Compound & Symmetry & Case & experiment & Functional & Result \\
\hline
HfSiO4 & Cmmm & +2.4% biaxial strain in the (001) plane & unstrained HfSiO4 (amorphous): band gap = 6.0 eV & HSE & calculated band gap 3.29 eV \\
N$_{3}$NbTi$_{2}$ & P$\bar{3}$m1 & - & - & LAK & density of states within about 0.2 eV of the Fermi level 0.440 states/eV per atom \\